Calculated properties

When Fe₅P₄O₁₆ [P1̄, no. 2] is calculated with r2SCAN+U, the crystallographic density Dx is 3.59 g cm⁻³ and the decomposition energy (negative if stable) is 20 meV/atom.